Compound, Symmetry, System, Theory, Remark, Result
Na2TlMoF6, P21/c, -, r2SCAN+U, -, magnetic polarization J 0.22 T
La3HfBi5, P63/mcm, -, r2SCAN+rVV10, -, modulus of the hafnium nuclear quadrupole coupling e²Qq/h 1296 MHz; Hf NQR frequency ν_NQR (highest line) 278 MHz
RaTe2O6, Cmcm, -, DFT (r2SCAN), -, Bader partial charge averaged over Ra sites 1.73 e; Bader partial charge averaged over Te sites 2.90 e; Bader partial charge averaged over O sites -1.25 e
Ag5Zn, P4/mmm, -, DFT (r2SCAN), -, mean atoms-in-molecules (AIM) basin volume for Ag 17.4 Å^3; mean atoms-in-molecules (AIM) basin volume for Zn 13.3 Å^3
BaNb2V2O11, R-3m, -, DFT (r2SCAN), -, G-modulus 41.9 GPa; Young's modulus 109 GPa; Poisson coefficient 0.30; D_calc 3.96 g/cm³; incompressibility K 89.5 GPa; universal anisotropy index (5G_V/GR + KV/KR − 6) 0.50
Ag6ZnGa, P-1, -, DFT (r2SCAN), -, electric field gradient Vzz at Zn 5.71 ×10²¹ V/m²; EFG asymmetry parameter η at the Zn site 0.02; modulus of the zinc nuclear quadrupole coupling e²Qq/h 16.8 MHz; Zn NQR frequency ν_NQR (highest line) 5.05 MHz; electric field gradient Vzz at Ga 8.70 ×10²¹ V/m²; EFG asymmetry parameter η at the Ga site 0.03
Tl2PtI4, P4/mmm, -, r2SCAN+rVV10, -, me* 0.51 m0
LiRh3, Imm2, -, DFT (r2SCAN), -, ρλ product along the least favorable axis 10.1 ×10⁻¹⁶ Ω m²
HfTa4Nb2, Ama2, -, DFT (r2SCAN), -, bare intraband plasma frequency ħω_p 2.42 eV; smallest principal value of unscreened ħω_p 2.15 eV; energy of the lowest plasmon mode 20.93 eV; Q_LSP (−ε′/ε″) at 633 nm 0.33; solar absorptance of an opaque sample 33 %; luminous transmittance T_lum for a 10 nm thin film 17 %
Y(ClO4)3, P63/m, -, DFT (r2SCAN), -, computed rate of change of the minimum vertical gap with the natural logarithm of volume -2.94 eV; incompressibility K 31.8 GPa
BiZrCl2, P-1, -, r2SCAN+rVV10 shifted to the HSE06 gap, -, refractive index extrapolated to infinite wavelength 3.52; ε∞ 12.4; long-wavelength birefringence 1.809; birefringence at 589 nm 0.748; photon energy at which the direct absorption coefficient reaches 1 μm⁻¹ 0.93 eV; computed onset–gap separation (E_onset − E_gap) 0.15 eV
MgNiF5, P21/c, -, r2SCAN+U, -, conduction-band density-of-states effective mass 8.6 m0; effective conduction band density of states (300 K) 6.3e+20 cm⁻³; CB1–CB2 separation within the CBM spin channel 0.13 eV; effective mass of holes 9.7 m0; effective hole mass for density of states calculations 14 m0; hole effective density of states (Nv) at 300 K 1.2e+21 cm⁻³
Na2PuSnCl8, P2/m, -, r2SCAN+rVV10, -, average volume per atom 27.4 Å³/atom
Sc2Pd3Ag3, P63/mmc, -, DFT (r2SCAN), -, electric field gradient Vzz at Pd -8.14 ×10²¹ V/m²; EFG asymmetry parameter η at the Pd site 0.45; modulus of the palladium nuclear quadrupole coupling e²Qq/h 130 MHz; Pd NQR frequency ν_NQR (highest line) 37.5 MHz; electric field gradient Vzz at Ag 5.07 ×10²¹ V/m²; EFG asymmetry parameter η at the Ag site 0.67
La2MgSn8, P4/mmm, -, DFT (r2SCAN), -, average volume per atom 27.8 Å³/atom
ZrAsSe, Immm, -, DFT (r2SCAN), -, reflectance at 450 nm 41 %; reflectance at 550 nm 44 %; reflectance at 633 nm 45 %; reflectance at 650 nm 45 %
Mg2Cu, Fddd, -, DFT (r2SCAN), -, C11 116 GPa; C12 40.5 GPa; C13 28.5 GPa; C22 113 GPa; C23 26.7 GPa; C33 136 GPa
Ti3Ir2Ge3, P-62m, -, DFT (r2SCAN), -, bare intraband plasma frequency ħω_p 3.46 eV; smallest principal value of unscreened ħω_p 2.35 eV; energy of the lowest plasmon mode 19.85 eV; solar absorptance of an opaque sample 46 %; luminous transmittance T_lum for a 10 nm thin film 15 %; spectral width of the hyperbolic regime 0.01 eV
Ca5Zn2, C2/c, -, DFT (r2SCAN), "metallic, and in good metals electrons carry most of the heat", bulk/shear modulus ratio 2.48; compressional wave velocity 3.99 km s⁻¹; shear-wave speed cs 2.04 km s⁻¹; average elastic wave velocity vm 2.29 km s⁻¹; Debye temperature 212 K; minimum lattice contribution to the thermal conductivity 0.43 W m-1 K-1
SrPdPtBi2, P21/m, -, r2SCAN+rVV10, -, electronic density of states N(EF) with SO coupling 0.46 per eV per atom
Y2Hf2Sn2N, I4/mmm, 119Sn Mössbauer effect, DFT (r2SCAN), -, tin isomer shift referenced to SnO2 or CaSnO3 1.73 mm/s; QS(Sn) 0.21 mm/s; electric field gradient Vzz at Sn -2.56 ×10²¹ V/m²; EFG asymmetry parameter η at the Sn site 0.00
La2CuZnO6, R-3, -, DFT (r2SCAN), -, electron occupation of the 3d subshell per zinc atom 9.8; centre of gravity of the occupied Zn 3d states with respect to the Fermi energy -5.77 eV; electron occupation of the 2p subshell per oxygen atom 4.9; centre of gravity of the occupied O 2p states with respect to the Fermi energy -2.77 eV
C22H16N2O12, P-1, -, r2SCAN+rVV10, -, nearest-neighbour bond length d(H–N) 1.03 Å; nearest-neighbour bond length d(H–O) 1.06 Å; nearest-neighbour bond length d(C–H) 1.08 Å; nearest-neighbour bond length d(C–O) 1.22 Å; C–C nearest-neighbor distance 1.38 Å
BaAg2CrS4, I-42m, -, DFT (r2SCAN), -, Bader partial charge averaged over Ag sites 0.43 e; Bader partial charge averaged over Ba sites 1.53 e; Bader partial charge averaged over Cr sites 1.39 e; Bader partial charge averaged over S sites -0.94 e